Formula	Space group	System	Method	Result
tetragonal sodium thiophosphate	-	(100)-oriented surface, S termination above S and Na$_3$P, from the bulk band edges	HSE06	ionization potential 6.41 eV
hexagonal CeZnIn	P6$_3$/mmc	(10-10)-oriented surface, half a layer of Ce termination above ZnIn	r²SCAN	surface formation energy 1.27 J/m^2
B4 Ir4 Tb1 (100)	P4₂/n	terminated by a half-occupied layer of Tb over Ir	r²SCAN	surface formation energy 1.80 J/m^2
tetragonal Ag$_2$VF$_6$	P4$_2$/mnm	(001)-oriented surface, Ag termination above 2 F	r2SCAN+U	calculated surface band gap 1.21 eV